## CH₃N₃O₂S in P1̄, #2, +3% uniaxial strain along [001], other dimensions held
HSE06+D3 results
average nearest-neighbour interatomic distance: 1.210 angstrom
minimum first-shell coordination distance d_min of C: 1.088 angstrom
maximum distance from C to its first-shell neighbors: 1.090 angstrom

## NbVMo₄ in P2₁/m, #11, +2.4% biaxial strain in the (001) plane, other dimensions held
r2SCAN meta-GGA results
average nearest-neighbour interatomic distance: 2.695 angstrom
minimum first-shell coordination distance d_min of Nb: 2.787 angstrom
maximum distance from Nb to its first-shell neighbors: 3.230 angstrom

## CaSnS3 in Cmcm, on the lattice of SrSnS3
r2SCAN meta-GGA results
average nearest-neighbour interatomic distance: 2.643 angstrom
average nearest-neighbor distance at the 8-coordinate Ca site: 3.046 angstrom

## Mg₂GeSn₃O₆ in Cm, #8, on the lattice of Mg2CdSn3O6
HSE06 hybrid DFT results
average nearest-neighbour interatomic distance: 2.076 angstrom
average nearest-neighbor distance at the 4-coordinate Ge site: 2.089 angstrom

## MgTaCo₂ in Fm3̄m, #225, on the lattice of MgTaRu2
DFT (PBEsol) results
average nearest-neighbour interatomic distance: 2.682 angstrom
average nearest-neighbor distance at the 8-coordinate Co site: 2.682 angstrom

## ZrSnSe₄, sheet, +1% biaxial strain in its plane
r2SCAN meta-GGA results
average nearest-neighbour interatomic distance: 2.703 angstrom
height difference Δz between the highest and lowest atoms: 3.115 angstrom
minimum first-shell coordination distance d_min of Zr: 2.700 angstrom
maximum distance from Zr to its first-shell neighbors: 2.760 angstrom

## SnPt₄S₃Se₇ in P3m1, #156, -2.25% biaxial strain in the (0001) plane, other dimensions held
HSE06+D3 results
average nearest-neighbour interatomic distance: 2.471 angstrom
minimum first-shell coordination distance d_min of Sn: 2.634 angstrom
maximum distance from Sn to its first-shell neighbors: 2.645 angstrom

## alpha-CuInSe₂, +5.4% shear strain between [001] and [100]
r2SCAN meta-GGA results
average nearest-neighbour interatomic distance: 2.467 angstrom
minimum first-shell coordination distance d_min of Cu: 2.418 angstrom
maximum distance from Cu to its first-shell neighbors: 2.433 angstrom

## TiRuSi in Pnma, #62, +2% uniaxial strain along [010], other dimensions held
r2SCAN meta-GGA results
average nearest-neighbour interatomic distance: 2.505 angstrom
minimum first-shell coordination distance d_min of Ru: 2.400 angstrom
maximum distance from Ru to its first-shell neighbors: 2.429 angstrom

## CaSbO₃ in C2/m, #12, on the lattice of BaSbO3
DFT (PBEsol) results
average nearest-neighbour interatomic distance: 2.170 angstrom
average nearest-neighbor distance at the 12-coordinate Ca site: 3.015 angstrom

## ordered SnS₀.₅Se₀.₅ in P4/mmm, #123, on the lattice of Pb2SSe
r2SCAN meta-GGA results
average nearest-neighbour interatomic distance: 3.038 angstrom
average nearest-neighbor distance at the 6-coordinate Sn site: 3.040 angstrom

## CdGe₅O₆, sheet
r2SCAN meta-GGA results
average nearest-neighbour interatomic distance: 1.964 angstrom
height difference Δz between the highest and lowest atoms: 2.057 angstrom
cell length a: 4.158 angstrom
b-axis length: 9.306 angstrom
average nearest-neighbor distance at the 4-coordinate Ge site: 2.081 angstrom

## ordered Al₀.₅In₀.₅S in R3m, #160, on the lattice of ScInS2
HSE06 hybrid DFT results
average nearest-neighbour interatomic distance: 2.611 angstrom
average nearest-neighbor distance at the 6-coordinate Al site: 2.507 angstrom

## NbS₂ in P6̄m2, #187, +1.5% shear strain between [11-20] and [1-100]
r2SCAN+D3(BJ) results
average nearest-neighbour interatomic distance: 2.465 angstrom
minimum first-shell coordination distance d_min of S: 2.462 angstrom
maximum distance from S to its first-shell neighbors: 2.478 angstrom

## SrSbAsO₆ in P312, #149, +3% shear strain between [1-100] and [0001]
r2SCAN meta-GGA results
average nearest-neighbour interatomic distance: 1.936 angstrom
minimum first-shell coordination distance d_min of Sb: 1.986 angstrom
maximum distance from Sb to its first-shell neighbors: 1.990 angstrom

## SnGeTe₃ in P3̄1m, #162, -3% biaxial strain in the (0001) plane, other dimensions held
r2SCAN+rVV10 results
average nearest-neighbour interatomic distance: 2.633 angstrom
minimum first-shell coordination distance d_min of Sn: 3.046 angstrom
maximum distance from Sn to its first-shell neighbors: 3.046 angstrom

## LuPt2Al2 in P4/nmm, on the lattice of LaPt2Al2
DFT (PBEsol) results
average nearest-neighbour interatomic distance: 2.650 angstrom
average nearest-neighbor distance at the 16-coordinate Lu site: 3.319 angstrom

## LaIr₂SnSi in I4mm, #107, on the lattice of LaIr2GeSi
r2SCAN meta-GGA results
average nearest-neighbour interatomic distance: 2.558 angstrom
average nearest-neighbor distance at the 5-coordinate Sn site: 2.608 angstrom

## PtPd₇ in Cmmm, #65, +3% uniaxial strain along [001], other dimensions held
r2SCAN meta-GGA results
average nearest-neighbour interatomic distance: 2.756 angstrom
minimum first-shell coordination distance d_min of Pd: 2.750 angstrom
maximum distance from Pd to its first-shell neighbors: 2.818 angstrom

## B27 TiSi, +6.75% shear strain between [001] and [010]
r2SCAN meta-GGA results
average nearest-neighbour interatomic distance: 2.432 angstrom
minimum first-shell coordination distance d_min of Ti: 2.528 angstrom
maximum distance from Ti to its first-shell neighbors: 2.753 angstrom

## CuAl3As2S2 in P-4m2, on the lattice of CuAl3As2Se2
r2SCAN meta-GGA results
average nearest-neighbour interatomic distance: 2.418 angstrom
average nearest-neighbor distance at the 4-coordinate S site: 2.390 angstrom

## SnPtSSe₃ in P3m1, #156, +1.5% shear strain between [0001] and [11-20]
r2SCAN+D3(BJ) results
average nearest-neighbour interatomic distance: 2.570 angstrom
minimum first-shell coordination distance d_min of Pt: 2.441 angstrom
maximum distance from Pt to its first-shell neighbors: 2.502 angstrom

## H-type La₂Si₂O₇ in P1̄, #2, +1.5% uniaxial strain along [010], other dimensions held
r2SCAN meta-GGA results
average nearest-neighbour interatomic distance: 1.767 angstrom
minimum first-shell coordination distance d_min of Si: 1.601 angstrom
maximum distance from Si to its first-shell neighbors: 1.672 angstrom

## TiV₁₅ in Pm3̄m, #221, on the lattice of TiNb15
r2SCAN meta-GGA results
remark: doubtful
average nearest-neighbour interatomic distance: 2.832 angstrom
average nearest-neighbor distance at the 8-coordinate V site: 2.854 angstrom

## CdSb₄Te₇ in P3̄m1, #164, on the lattice of MgSb4Te7
r2SCAN+rVV10 results
average nearest-neighbour interatomic distance: 3.014 angstrom
average nearest-neighbor distance at the 6-coordinate Cd site: 3.008 angstrom

## Zr₂SOH₂Br₂ in Pm, #6, +3.6% shear strain between [100] and [010]
r2SCAN+D3(BJ) results
average nearest-neighbour interatomic distance: 2.241 angstrom
minimum first-shell coordination distance d_min of S: 2.553 angstrom
maximum distance from S to its first-shell neighbors: 2.688 angstrom

## ZrCrPt₆ in P4/mmm, #123, on the lattice of VCrPt6
DFT (PBEsol) results
average nearest-neighbour interatomic distance: 2.708 angstrom
average nearest-neighbor distance at the 12-coordinate Zr site: 2.756 angstrom

## YPt₂Ge₂ in P4/nmm, #129, on the lattice of UPt2Ge2
DFT (PBEsol) results
average nearest-neighbour interatomic distance: 2.600 angstrom
average nearest-neighbor distance at the 16-coordinate Y site: 3.258 angstrom

## SrBa₄Se₄S in Immm, #71, on the lattice of SrPb4Se4S
HSE06 hybrid DFT results
average nearest-neighbour interatomic distance: 3.027 angstrom
average nearest-neighbor distance at the 6-coordinate Ba site: 3.091 angstrom

## 36H-SiC in P3m1, +1% biaxial strain in the (0001) plane, other dimensions held
DFT (PBEsol) results
average nearest-neighbour interatomic distance: 1.895 angstrom
minimum first-shell coordination distance d_min of Si: 1.893 angstrom
maximum distance from Si to its first-shell neighbors: 1.902 angstrom

## HfV2SSe5 in P3m1, on the lattice of HfZr2SSe5
r2SCAN+D3(BJ) results
average nearest-neighbour interatomic distance: 2.576 angstrom
average nearest-neighbor distance at the 6-coordinate V site: 2.550 angstrom

## ordered ZnS₀.₆Se₀.₄ in R3m, #160, -2.25% uniaxial strain along [0001], other dimensions held
r2SCAN meta-GGA results
average nearest-neighbour interatomic distance: 2.340 angstrom
minimum first-shell coordination distance d_min of Se: 2.398 angstrom
maximum distance from Se to its first-shell neighbors: 2.428 angstrom